Computed values

According to MGGAC, Be3Zn3S5Se (space group P3m1) (under biaxial strain of +2% in the (0001) plane, other dimensions fixed) has a calculated Eg of 3.28 eV.

According to HSE06+D3(BJ), Sb4Se3 (space group R-3m) (external pressure of 1 GPa) has an atomic volume of 25.9 Å³ per atom.

According to r²SCAN, Ca3NbVO8 (space group Cm) has a formation enthalpy of -3.09 eV per atom.

At the PET-OMat-S (machine-learned potential) level, TiIr5P (space group P4/mmm) shows a stiffness matrix element C44 of 121.5 GPa, a Poisson's ratio νH in the Hill approximation of 0.294, a polycrystalline longitudinal sound velocity of 5.085 km s⁻¹, a polycrystalline transverse sound velocity of 2.747 km s⁻¹ and a θD from elastic constants of 373.1 K.

According to r²SCAN, CdAl2Te4 (space group P-42m) (in the ZnAl2Te4 lattice) has a calculated Eg (direct) of 1.925 eV.

According to AK13, KInCl4 (space group I-4) has a hole conductivity effective mass (directional harmonic mean) of 2.486 m₀.

According to PBEsol, MgCd2S2Te (space group Imm2) (remark: doubtful) has a ⟨ε∞⟩ of 6.238 and a static refractive index n(0) averaged over directions of 2.498.

At the r2SCAN+D4 level, ordered BeZnTe0.5S1.5 (space group Cm) shows a calculated Eg of 2.51 eV.

At the PET-OMat-S (machine-learned potential) level, ordered ZnS0.2Se0.8 (space group I-4) shows an atomic volume of 22.9 Å³ per atom.

According to r²SCAN, ScTiNi4Al2 (space group P4/mmm) (on the lattice of ScTiCu4Al2) has a D(E) averaged from about 0.2 eV below to about 0.2 eV above EF of 0.663 states/eV per atom.

At the r2SCAN+SOC level, Cs2Pb2I5Br (space group Amm2) shows a hole conductivity effective mass (directional harmonic mean) of 0.176 m₀.

At the PBEsol level, Cd3HgSTe3 (space group P3m1) (-1% uniaxial strain along [11-20]) shows an E_strain of 0.300 meV atom⁻¹ and a σ_uniaxial (tensile > 0) of -0.340 GPa.

According to SevenNet-0 (machine-learned potential), LaBiRuAlO6 (space group R3) (external pressure of 3 GPa) has an atomic volume of 11.8 Å³ per atom.

According to HSE06, ordered Mg0.5Cd0.5S0.5Se0.5 (space group P6_3mc) has a density ρ of 3.985 g/cc, an average distance from each atom to its closest neighbor of 2.536 angstrom, a cell parameter a of 4.172 angstrom, a unit-cell edge length c of 13.70 angstrom and a mean bond length between the Mg site and its 4 nearest neighbours of 2.526 angstrom.

According to LDA+SOC, Na2MgSiSe4 (space group I-42m) has a lowest optical phonon frequency at Γ (imaginary shown as negative) of 77.92 cm-1.

At the r²SCAN level, ordered HgBr0.5I0.5 (space group P4_2cm) (in the Au2BrI lattice) shows a D(E) averaged from about 0.2 eV below to about 0.2 eV above EF of 0.898 states/eV per atom.

According to HSE06+D3, InGaSe2 (space group P3m1) (+1.5% shear strain between [11-20] and [0001]) has an average distance from each atom to its closest neighbor of 2.552 angstrom, a shortest bond length from In to its first coordination sphere of 2.606 angstrom and a longest In bond length in the first coordination shell of 2.622 angstrom.

According to rVV10, Ag2HgPbS2Te2 (space group Fmm2) has an atomic volume of 31.2 Å³ per atom.

According to HSE06, Sc3Y2Al2N7 (space group R-3m) has a calculated Eg (direct) of 2.137 eV.

At the r²SCAN level, Lu2Ru3Pt (space group R-3m) (in the La2Ru3Pt lattice) shows a lowest optical phonon frequency at Γ (imaginary shown as negative) of 17.53 cm-1.

At the r²SCAN level, RbClF2 (space group C2/m) shows an atomic volume of 24.1 Å³ per atom.

At the DD-RSH-CAM level, NaScAg2Cl6 (space group R3) (biaxially strained by +0.75% in the (0001) plane) shows a calculated Eg (direct) of 6.309 eV.

At the r²SCAN level, chalcopyrite ZnSnN2 (space group I-42d) shows a cell parameter a of 4.746 angstrom, a unit-cell edge length c of 9.575 angstrom, a density ρ of 6.533 g/cc and an average distance from each atom to its closest neighbor of 2.057 angstrom.

According to WC, ReFeB2 (space group Amm2) (in the MnFeB2 lattice) has a D(E) averaged from about 0.2 eV below to about 0.2 eV above EF of 0.722 states/eV per atom, an average Fermi velocity of 2.938 10⁵ m/s, a spin polarization P close to the Fermi level of -35.80 % and a largest local spin magnetic moment μ_spin of 1.127 Bohr magnetons.

At the HSE06 level, Pb4ZnS4Te (space group Imm2) shows an effective mass of electrons of 0.82 m₀.

At the PBEsol level, B2CSe (space group I-42d) (remark: doubtful) shows a ⟨ε∞⟩ of 8.850 and a static refractive index n(0) averaged over directions of 2.975.

In the lab, In0.8Ga0.2Sb (alloy, F-43m) shows a band gap of 0.23 eV (polycrystal, 300 K, electrical and optical). According to r2SCAN+SOC, ordered In0.8Ga0.2Sb (space group Imm2) has a calculated Eg of 0.00 eV.

At the r²SCAN level, Li2SnF6 (space group P-31m) (on the lattice of Li2PbF6) shows a static εr of 7.5.

At the PET-OMat-S (machine-learned potential) level, Ta2WVC4 (space group Amm2) (remark: without LO-TO splitting) shows a highest optical phonon frequency at Γ of 685 cm-1.

At the PBEsol level, ScAgTe2 (space group P-3m1) (remark: without LO-TO splitting) shows a highest optical phonon frequency at Γ of 225 cm-1.

According to r²SCAN, Pb4SnS4Se (space group R-3m) (+2% biaxial strain in the (0001) plane, other dimensions held) has an average distance from each atom to its closest neighbor of 3.018 angstrom, a shortest bond length from Se to its first coordination sphere of 3.101 angstrom and a longest Se bond length in the first coordination shell of 3.101 angstrom.

At the r²SCAN level, MnFe2Pb3 (space group Cmmm) (remark: without LO-TO splitting) shows a highest optical phonon frequency at Γ of 221 cm-1.